Computed values

Within r²SCAN, Mn substituting for Ir at the Σ5 (310)[001] symmetric tilt grain boundary in IrAl with the CsCl structure (most compressed Ir substitutional site, solute coverage 1/0.85 nm⁻²) (remark: not checked against measurements) is found to have a segregation energy from a substitutional site in bulk IrAl (negative if bound) of 0.59 eV.